According to transition-state theory on HSE06-D3(BJ)//r²SCAN+rVV10, the reaction [C6H6N]* + MoO2Cl2 → Cl* + [C6H6N]MoO2Cl at a full inhibitor layer of aniline (bound by aniline + OH* → C6H6N* + H2O; 4.5 per nm²) on a-Al$_{2}$O$_{3}$ slab with 7.2 surface OH per nm² (at a gas pressure of 10 Pa, in a 1.11 nm² simulation cell) (remark: not checked against measurements; from a constrained structure, not a true saddle; one patch of a glass that a learned potential made; the constraint may raise the top; the slab has a lower form; with estimated vibrations) has an Arrhenius activation energy at 400 °C, relative to the adsorbed state of 1.45 eV, a log10[k(400 °C)/s⁻¹] for the adsorbed precursor state reacting of 1.5 and a log10 of the reaction probability at 400 °C of -13.2.
According to r²SCAN-D4//ωB97X-D3(BJ), the gas-phase oxidative addition Pt(CH2CHCH2)2 + HI → PtH(CH2CHCH2)2I (remark: the same calculation in ωB97M-V missed its lab check on transition metals' reaction enthalpies; a species has a lower, rearranged form) has a ΔH$_{rxn}$ at 298 K of -38.7 kJ/mol.
At the LC-ωPBE-D3(BJ)/SMD//B3LYP-D4 level, the formation of H$_{2}$O and In(OH)$_{2}$(OAsH$_{2}$)(H$_{2}$O) from H$_{2}$O$_{2}$ and In(OH)$_{2}$(AsH$_{2}$)(H$_{2}$O) in aqueous solution (1 M undissociated species in pure water, implicit solvent only) (remark: checked against only a few measurements) shows a ΔG at 25 °C of -268.7 kJ/mol.
According to r²SCAN+rVV10, the (110) surface of cubic (fluorite, Fm-3m) CeO2 (bare, lowest termination found) (remark: not checked against measurements) has a surface energy of 1.44 J/m².
At the HSE06 level, (O$_{2}$)_i in a-InZnO (In:Zn = 5:1) (site: beside a void, species at charge 0: triplet O$_{2}$, metal bonds: none for one O and In at 2.46 Å for the other, Fermi level: CBM, reference: O$_{2}$ gas) (remark: a learned potential made the glass; not checked against measurements, and a related check on crystals missed; without dispersion; one site in one model) shows a defect formation energy, q = 0 of 1.00 eV, a defect formation energy, q = -1 of 0.46 eV and a defect formation energy, q = -2 of 0.50 eV.
At the ωB97M-V//ωB97X-D3(BJ) level, gaseous HfOF (name: fluorooxohafnium) shows an E(cation//cation) − E(cation//neutral) of -0.12 eV and an E(anion//anion) − E(anion//neutral) of -0.03 eV.
At the HSE06 on r²SCAN+rVV10 geometries level, monoclinic (P21/c) ZrO2 with Si on 6.25% of the cation sites (clamped to the polar phase's (001) plane at -3% biaxial strain, in its own lowest orientation, one quasi-random Zr30Si2O64 cell) (remark: not checked against measurements) shows an E$_{HOMO}$ − E$_{HOMO}$(polar Pca2_1 film), anion-aligned of -0.01 eV and a CBO with respect to the polar Pca21 film, aligned at the anions of -0.10 eV.
At the transition-state theory on rev-vdW-DF2//r²SCAN+rVV10 level, the reaction [C5H4N]* + Ru(dmbd)(CO)3 → [C5H4N]Ru(dmbd)(CO)2* + CO (Ru(dmbd)(CO)3 = tricarbonyl(2,3-dimethylbutadiene)ruthenium) at a full inhibitor layer of pyridine (bound by pyridine → C5H4N* + ½ H2; 4.5 per nm²), less one molecule per cell, on clean (100) surface of TiN (at a gas pressure of 10 Pa, in a 1.78 nm² simulation cell) (remark: not checked against measurements; from a constrained structure, not a true saddle; its electronic state is in doubt; with estimated vibrations) shows a log10[k(250 °C)/s⁻¹] for the adsorbed precursor state reacting of -29.0.
At the HSE06 on r²SCAN+rVV10 geometries level, a 5-layer stack of WSe2 in AbA BcB CbC BaB AcA stacking (registry given bottom first, anions in caps) (remark: not checked against measurements) shows a change in average atomic-site electrostatic potential from layer 1 to layer 2 (numbered from the bottom up) of -36.5 mV, a change in average atomic-site electrostatic potential from layer 2 to layer 3 (numbered from the bottom up) of -0.9 mV, a change in average atomic-site electrostatic potential from layer 3 to layer 4 (numbered from the bottom up) of -45.5 mV and a change in average atomic-site electrostatic potential from layer 4 to layer 5 (numbered from the bottom up) of -51.9 mV.
At the optB88-vdW on rev-vdW-DF2 geometries level, an ordered monolayer of the alcohol C8H18O (R-OH → RO* + ½ H2, R = octyl) on clean Cu(111) (packing density 5.21 molecules/nm², 2 per supercell) (remark: not checked against measurements; noisy by about 0.05 eV) shows a Φ$_{bare}$ of 5.08 eV.
At the LAK on r²SCAN geometries level, an O atom (neighbours Ga at 1.84 Å (which has 3 O), Zn at 1.92 Å (4 O), Zn at 1.96 Å (4 O); 2.9 Å from the defect) at an O vacancy (charge +1; the missing O was bonded to 1 Ga and 2 Zn; nearest metals Ga at 1.8 Å, Zn at 1.9 Å, Zn at 2.6 Å, Zn at 2.8 Å and Zn at 2.9 Å) in amorphous Ga-Zn oxide (Ga:Zn = 1:5) (remark: not checked against measurements; a learned potential made the glass; this form is never the stable one in HSE06) shows a ¹⁷O Fermi contact term of -47.1 MHz, a principal ¹⁷O hyperfine coupling constant of smallest magnitude of -35.8 MHz, a principal ¹⁷O hyperfine coupling constant of intermediate magnitude of -36.1 MHz and a ¹⁷O HFC tensor principal value of greatest magnitude of -69.5 MHz.
At the r²SCAN level, a Zn atom (bonded to 4 O; 3.23 Å from the defect) at an O vacancy holding two H (charge 0; as two H on metals; the missing O was bonded to 2 Ga and 1 Zn; nearest metals Zn at 1.9 Å, Ga at 1.9 Å, Ga at 2.1 Å, Ga at 3.0 Å and Ga at 3.1 Å) in amorphous In-Ga-Zn oxide (In:Ga:Zn = 1:1:4) (remark: such values missed their lab check; a learned potential made the glass; includes a lasting rearrangement of the glass) shows a zinc-67 quadrupolar coupling C_Q of 26.3 MHz and an EFG tensor asymmetry of 0.72.